Calculated properties

Br1 O3 Rb1 in #160
functional: PBEsol
bulk modulus: 20 GPa

Cd1 Se2 Zn1 in #156
functional: PBE
atomic volume: 26.5 Å³ per atom